Hf2SnSiO8 [I-4m2], biaxially strained by -4.5% in the (110) plane; DFT-r2SCAN; directional harmonic mean hole mass ⟨1/mh*⟩⁻¹: 3.622 m_e; ΔE vs. the undeformed cell: 51.57 meV per atom; ⟨σ∥⟩ (tension positive): -15.90 GPa
Sb2S2Te [I41md]; DFT-PBE (remark: doubtful: it relaxed to a cell whose proportions differ from the given one's by over 8%); directional harmonic mean hole mass ⟨1/mh*⟩⁻¹: 1.828 m_e
HfZrTi2O8 [C222]; DFT-PBE (remark: doubtful); directional harmonic mean hole mass ⟨1/mh*⟩⁻¹: 2.732 m_e
RbLiTa2O6 [R32], P = 10 GPa; GLLB-SC; directional harmonic mean hole mass ⟨1/mh*⟩⁻¹: 1.837 m_e
AlB3N4 [R3m], at 1.5 GPa; GFN1-xTB (tight binding) (remark: doubtful); directional harmonic mean hole mass ⟨1/mh*⟩⁻¹: 2.244 m_e
nickel phosphorus triselenide (NiPSe3) [R3]; r²SCAN+rVV10; directional harmonic mean hole mass ⟨1/mh*⟩⁻¹: 1.158 m_e; largest atomic spin magnetic moment: 1.290 Bohr magnetons
CsLiSO [P3m1], keeping the RbLiSO lattice; DFT-r2SCAN (remark: doubtful); directional harmonic mean hole mass ⟨1/mh*⟩⁻¹: 4.726 m_e
Ga5AlSb6 [P3m1], P = 4.5 GPa; r²SCAN+rVV10; directional harmonic mean hole mass ⟨1/mh*⟩⁻¹: 0.114 m_e
In2Ga2Al3P7 [I-4m2], under uniaxial strain of -3% in the [001] direction, other dimensions fixed; DFT-PBEsol; directional harmonic mean hole mass ⟨1/mh*⟩⁻¹: 0.383 m_e; ΔE vs. the undeformed cell: 7.450 meV per atom; σ (uniaxial, tension positive): -3.614 GPa
YAl3O6 [C2/m], -3.6% equibiaxial strain in (001), other strain components zero; GLLB-SC (remark: doubtful); directional harmonic mean hole mass ⟨1/mh*⟩⁻¹: 1.584 m_e
PbSi3C4 [P3m1]; TASK; directional harmonic mean hole mass ⟨1/mh*⟩⁻¹: 0.551 m_e
gallium phosphide (GaP), +2% equibiaxial strain in (110), other strain components zero; DFT (LDA); directional harmonic mean hole mass ⟨1/mh*⟩⁻¹: 0.183 m_e; ΔE vs. the undeformed cell: 10.47 meV per atom; ⟨σ∥⟩ (tension positive): 4.069 GPa [experiment: unstrained GaP (sphalerite, F-43m): hole mass 0.67 m_e]
Ga2InN3 [R3], under uniaxial strain of +1.6% in the [0001] direction, other dimensions fixed; DFT-r2SCAN; directional harmonic mean hole mass ⟨1/mh*⟩⁻¹: 0.317 m_e; ΔE vs. the undeformed cell: 3.157 meV per atom; σ (uniaxial, tension positive): 5.125 GPa
gamma-gallium selenide; PBE+D3(BJ); directional harmonic mean hole mass ⟨1/mh*⟩⁻¹: 0.205 m_e [experiment: GaSe (phase not stated): hole mass 0.5 m_e (density-of-states, approximate value, p-type, Hall constant)]
double perovskite Sr2AlSbO6; PW91 (remark: doubtful); directional harmonic mean hole mass ⟨1/mh*⟩⁻¹: 0.968 m_e
NaLiY2S4 [P1], ordered, space group P1; DFT-PBEsol (remark: doubtful: it relaxed to a cell whose proportions differ from the given one's by over 8%); directional harmonic mean hole mass ⟨1/mh*⟩⁻¹: 1.370 m_e; energy relative to the ordered C2/m structure: 30.72 meV per atom
GaB7N8 [Imm2], P = 0.5 GPa; r²SCAN+D3(BJ); directional harmonic mean hole mass ⟨1/mh*⟩⁻¹: 0.786 m_e
Cs2Pt3S2Se2 [Fmm2], +3% uniaxial strain along [100]; LAK; directional harmonic mean hole mass ⟨1/mh*⟩⁻¹: 1.036 m_e
CSi2O6 [C222]; PW91 (remark: doubtful); directional harmonic mean hole mass ⟨1/mh*⟩⁻¹: 2.401 m_e
CuScSiO4 [I212121], at 3 GPa; DFT-r2SCAN; directional harmonic mean hole mass ⟨1/mh*⟩⁻¹: 3.357 m_e
ScInGa2O6 [R3], R3 order with 50% unlike pairs; RPBE (remark: doubtful); directional harmonic mean hole mass ⟨1/mh*⟩⁻¹: 2.602 m_e
W2Mo2STe7 [Pm], uniaxially strained by -2% along [100]; rev-vdW-DF2 (remark: doubtful); directional harmonic mean hole mass ⟨1/mh*⟩⁻¹: 2.720 m_e
MgScSe2I [P2/m]; DFT-PBEsol (remark: doubtful); directional harmonic mean hole mass ⟨1/mh*⟩⁻¹: 0.586 m_e
GaAl3PAs3 [Cm], uniaxially strained by +1.6% along [010]; SCAN; directional harmonic mean hole mass ⟨1/mh*⟩⁻¹: 0.239 m_e